| Formula | Symmetry | Case | Theory | Remark | Result |
|---|---|---|---|---|---|
| Na2Li2CaBi2 | R-3m | - | vdW-DF-C09 | - | Hill shear modulus 19.12 GPa; Hill-averaged Young's modulus 46.03 GPa; C11 56.77 GPa; C12 11.45 GPa; C13 13.46 GPa |
| ThSeF2 | Pmmn | on the lattice of ThSF2 | r2SCAN | - | average nearest-neighbour interatomic distance 2.530 Å; ⟨d⟩ from the Se site to its 16 NNs 3.194 Å |
| CdPb$_{2}$Se$_{4}$Sn | R3m | - | PET-MAD-S 1.6 (machine-learned potential) | - | C44 25.23 GPa; ν$_{H}$ 0.335; polycrystalline longitudinal elastic wave velocity v$_{l}$ 3.254 km s⁻¹; transverse wave speed c$_{T}$ in a polycrystalline solid 1.621 km s⁻¹; elastic-constant Debye temperature T$_{D}$ 179.9 K |
| CaCuGa$_{2}$Pd | I$\bar{4}$m2 | at 2.5 gigapascals | HSE06 | - | D(E) averaged from about 0.2 eV below to about 0.2 eV above E$_{F}$ 0.363 states/eV per atom |
| GdMn$_{2}$Si$_{2}$ | I4/mmm | under biaxial strain of +1.6% in the (001) plane | PBEsol | - | out-of-plane strain ε$_{⊥}$ for the (001) orientation -1.350 % |
| Sn2HgS3 | I4/mmm | - | r2SCAN+rVV10 | - | formation energy per atom -0.4 eV/atom |
| CO2-III | Cmce | at 6 GPa | HSE06+D3 | - | electron effective mass 1.15 m0 |
| FGeSr | R$\bar{3}$m | - | PBEsol+D3 | without LO-TO splitting | top zone-centre optical mode 290 cm-1 |